r²SCAN predicts that Sr6Cr2RuO12 (space group C2/m) has a ΔH_f of -2.69 eV per atom. r2SCAN+U gives Mg7NiO8 (space group P4/mmm) a ΔH_f of -2.83 eV per atom. r²SCAN predicts that a configurationally random alloy of Sc2Ge1.3Si0.7O7 (space group C2/m) has a ΔH_f of -3.00 eV per atom. r²SCAN predicts that a configurationally random alloy of CuInxGa1−xSe2 (x = 0.875) (space group I-42d) has a ΔH_f of -0.56 eV per atom.